Computed values

compound; system; method; remark; result
polar-oriented GaN with SiO2 overlayers; "N atom (bonded to 4 Ga at 1.94 to 1.95 Å; 5.0 Å from the defect's centre; 4.0 Å into the GaN from the interface at the Ga face (0001) of GaN) at interstitial H (charge -1; 5.2 Å into the GaN from the interface at the Ga face (0001) of GaN) in a stack"; HSE; one small model of the interface; q_N (IAO, ground state) -0.86 e
amorphous indium gallium zinc oxide with an atomic ratio of In:Ga:Zn = 4:1:1; "O atom (bonded to 2 In and 1 Ga; 2.79 Å from the defect) at an O vacancy holding one H (charge +1; as H on metal; the missing O was bonded to 3 In and 1 Ga; nearest metals In at 2.2 Å, In at 2.2 Å, In at 2.3 Å, Ga at 2.4 Å and In at 3.1 Å)"; HSE06 on r²SCAN geometries; "such values missed their lab check; a learned potential made the glass"; ¹⁷O quadrupole coupling constant (C_Q) 4.78 MHz